Simulation summary

Q: What does hybrid DFT (HSE06) give for near-interface V_O in a HfO2/SiO2/Si(001) heterostructure (0.3 Å into the Si from interface 1, the upper (001) face of Si against SiO2, total charge 0, reaction: Si-Si + HF → Si-F + H-Si) (remark: one path at one site in one model; more than one step, with one saddle converged; not checked against measurements)?
A: The TS energy referenced to the separated reactants, neutral site and gas-phase HF is 1.69 eV.

Task: estimate the r²SCAN+rVV10 result for regular Ge-Ge bond near the GeO2/Ge(001) interface (1.1 Å into the Ge from interface 1, total charge 0, reaction: Ge-Ge + HF → Ge-F + H-Ge) (remark: one path at one site in one model; more than one step, with one saddle converged; not checked against measurements).
Answer: TS energy referenced to the separated reactants, neutral site and gas-phase HF 2.04 eV

Q: What does r²SCAN+rVV10 give for an O vacancy near the interface of monoclinic HfO2 with its (001) face on amorphous SiO2 (2.2 Å into the amorphous SiO2 from interface 1, total charge 0, reaction: among the atoms of Si-Si + HF, a step that breaks Hf-F, O-Si, Si-F, Si-O and Si-H and forms Si-H and Si-F) (remark: one path at one site in one model; a more direct path may be much lower; not checked against measurements)?
A: The TS energy referenced to the separated reactants, neutral site and gas-phase HF is -1.63 eV.

Task: estimate the DFT (r2SCAN) result for host Hf-O bond close to the interface of an amorphous HfO2 film on amorphous In2O3 (2.0 Å into the amorphous HfO2 from interface 1, total charge 0, reaction: among the atoms of Hf-O + HF, a step that breaks O-H and forms O-H) (remark: one path at one site in one model; a more direct path may be much lower; not checked against measurements).
Answer: TS energy referenced to the separated reactants, neutral site and gas-phase HF -0.34 eV

Task: estimate the r²SCAN+rVV10 result for host Ga-O bond close to the interface of an amorphous Al2O3 film on amorphous InGaZnO4 (2.3 Å into the amorphous InGaZnO4 from interface 1, total charge 0, reaction: among the atoms of Ga-O + HF, a step that breaks Ga-O and O-H and forms O-H) (remark: one path at one site in one model; a more direct path may be much lower; not checked against measurements).
Answer: TS energy referenced to the separated reactants, neutral site and gas-phase HF -0.11 eV

Q: What does HISS give for host In-O bond close to the interface of an amorphous Al2O3 film on amorphous In3GaZn2O8 (1.7 Å into the amorphous In3GaZn2O8 from interface 1, total charge 0, reaction: among the atoms of In-O + HF, a step that breaks In-O, Zn-O, O-Al and O-H and forms Ga-F, In-O, In-O and O-H) (remark: one path at one site in one model; a more direct path may be much lower; not checked against measurements)?
A: The TS energy referenced to the separated reactants, neutral site and gas-phase HF is 1.03 eV.

Task: estimate the hybrid DFT (HSE06) result for a regular Si-N bond near the interface of nitrided SiO2 on Si(001) (1.5 Å into the amorphous SiO2 from interface 1, total charge 0, reaction: Si-N + HF → Si-F + H-N) (remark: one path at one site in one model; may include a change elsewhere in the stack; more than one step, with one saddle converged; not checked against measurements).
Answer: TS energy referenced to the separated reactants, neutral site and gas-phase HF 1.09 eV

Task: estimate the DFT (r2SCAN) result for a regular Zn-O bond near the interface of amorphous Al2O3 on amorphous InGaZn4O7 (0.2 Å into the amorphous Al2O3 from interface 1, total charge 0, reaction: among the atoms of Zn-O + HF, a step that breaks Zn-O, O-H, O-Al, Al-O, Al-O, Al-O, Al-O and F-H and forms Ga-O, O-Al, O-Al, O-Al, Al-O, Al-F, Al-O, Al-O, Al-O, Al-F, Al-O and O-H) (remark: one path at one site in one model; a more direct path may be much lower; an end point may not be fully relaxed; more than one step, with one saddle converged; not checked against measurements).
Answer: TS energy referenced to the separated reactants, neutral site and gas-phase HF 0.46 eV

Task: estimate the hybrid DFT (HSE06) result for a regular Al-O bond near the interface of Al2O3 on Ga-terminated GaAs(001) (1.2 Å into the amorphous Al2O3 from interface 1, the upper cation-terminated (001) face of GaAs against Al2O3, total charge 0, reaction: Al-O + HF → Al-F + H-O) (remark: one path at one site in one model; the bonds that change differ from those named; may include a change elsewhere in the stack; not checked against measurements).
Answer: TS energy referenced to the separated reactants, neutral site and gas-phase HF 0.89 eV and final-state energy, EFS, with the bare neutral site and HF in the gas phase as the energy zero -0.68 eV

Q: What does RPBE give for host Ga-O bond close to the interface of an amorphous HfO2 film on amorphous InGaZnO4 (1.4 Å into the amorphous InGaZnO4 from interface 1, total charge 0, reaction: among the atoms of Ga-O + HF, a step that breaks Ga-O, In-O, In-O, In-O, In-F, In-O, In-O, Zn-O, Zn-O, O-Hf, O-Hf and Hf-O and forms Ga-F, Ga-O, Ga-O, Ga-O, In-O, In-O, In-O, In-O, Zn-O, O-Hf, Hf-O, Hf-O and Hf-H) (remark: one path at one site in one model; a more direct path may be much lower; may include a change elsewhere in the stack; not checked against measurements)?
A: The TS energy referenced to the separated reactants, neutral site and gas-phase HF is 1.22 eV.

Q: What does hybrid DFT (HSE06) give for a regular Si-N bond near the interface of nitrided SiO2 on 4H-SiC(11-20) (0.8 Å into the 4H-SiC from interface 1, total charge 0, reaction: among the atoms of Si-N + HF, a step that breaks F-H and forms Si-F and N-H) (remark: one path at one site in one model; a more direct path may be much lower; not checked against measurements)?
A: The TS energy referenced to the separated reactants, neutral site and gas-phase HF is 1.75 eV.